DFT results

Calculations on a neutral missing Au atom in AuPtSc in I4mm (supercell size: 27 atoms) with r²SCAN yield a mean outward displacement of first-shell atoms from the defect site of -0.052 Å and a largest atomic shift in the host crystal of 0.576 Å.

With r²SCAN, we obtain for a neutral In-on-Au antisite in AuAg8In3 in P3m1 (48-atom cell) a mean outward displacement of first-shell atoms from the defect site of 0.023 Å and a largest atomic shift in the host crystal of 0.052 Å.

With r²SCAN, we obtain for a neutral missing Ga atom (site 1 of 7) in Ga7PSb6 in P1 (supercell size: 28 atoms) a mean outward displacement of first-shell atoms from the defect site of -0.211 Å and a largest atomic shift in the host crystal of 0.309 Å.

With r²SCAN, we obtain for a neutral Mg-on-Sc antisite in MgScPd6 in P4/mmm (32-atom cell) a mean outward displacement of first-shell atoms from the defect site of -0.008 Å and a largest atomic shift in the host crystal of 0.009 Å.